Computed values

HgIn4Ge4Si5As6 (Cc)
functional: HSE06 hybrid DFT
calculated least direct gap: 0.93 eV